Computed values

NaSc(CO3)2 (space group No. 148) by hybrid DFT (HSE06) → calculated band gap 5.97 eV
ZrGe (001) (space group No. 62) by DFT (r2SCAN) → work function 3.77 eV
Cd14TiSe16 (space group P-42m), interstitial Cu by r²SCAN+rVV10 (remark: may include the filling of a band) → binding energy of one added Cu atom -0.47 eV
LaAu2HgCd8 (space group No. 141) by DFT (r2SCAN) → calculated band gap 0.00 eV
TaZnGa2 (space group Cmmm), (010) surface by DFT (PBEsol) → work function 4.74 eV
LuTi4C2O4 (space group No. 10) by DFT (r2SCAN) → shear modulus 128 GPa, Young's modulus 312 GPa
Y2MgO2Se2 (01-15) (space group No. 166) by r²SCAN+rVV10 → ionization energy 5.24 eV
BaSnO2 (space group No. 14) by hybrid DFT (HSE06) → calculated band gap 2.22 eV
KHf2S4 (space group Pnma) by DFT (r2SCAN) → volume 21.6 Å³ per atom
Zr3Ir4Si4 (space group Immm) by DFT-LDA → magnetic moment 0.00 μB per atom
Co2O3 (space group No. 15) by r²SCAN+U+rVV10 → volume 10.8 Å³ per atom
Co5Ir (space group No. 166) by DFT (r2SCAN) → volume 11.7 Å³ per atom
Ta3Ir4Zn (space group P2/m) by DFT-LDA → formation energy -0.49 eV per atom
Na2PtTe3 (space group C2/m) by r²SCAN+rVV10 → magnetic moment 0.00 μB per atom
TaSbO5 (space group No. 14) by hybrid DFT (HSE06) → calculated band gap 2.68 eV
Ir2CuB (space group P63/mmc), (0001) surface, slab: large by RPBE → adsorption energy of H2O by RPBE -0.16 eV, adsorption energy of NH3 by RPBE -0.74 eV, adsorption energy of H2O less that of NH3 by RPBE 0.58 eV
Ruddlesden–Popper Cs2SnI2Cl2 (116) by r²SCAN+rVV10 → surface energy 0.20 J/m²
PbHgS2 (space group No. 166) by G0W0@r²SCAN (with r²SCAN's spin-orbit coupling added) → calculated least direct gap by G0W0 with spin-orbit coupling 1.35 eV, calculated excess of the least direct gap over the band gap by G0W0 with spin-orbit coupling 0.71 eV
LiHf7Si7Te7 (space group No. 15) by DFT (r2SCAN) → volume 23.5 Å³ per atom
NaSrWReO8 (space group No. 82) by DFT (r2SCAN) → density 5.89 g/cm³, energy above competing phases 22 meV/atom, cohesive energy 5.84 eV/atom
Ba2LaCu4 (space group No. 166) by r²SCAN+rVV10 → shear modulus 9 GPa, Young's modulus 24 GPa
KNa2Cu2AgAs2 (space group C2/m), neutral Ag vacancy by DFT (r2SCAN) → change of the net moment by a vacancy 0.32 μB
W2Co3Ge (0001) (space group No. 194), spin-unpolarized by DFT (PBEsol) → work function 4.50 eV
MgFe2O4 (space group No. 166) by r²SCAN+U → formation energy -2.00 eV per atom; vs measured: MgFe2O4 (magnesioferrite, Fd-3m): formation enthalpy -1427 kJ/mol (298.15 K)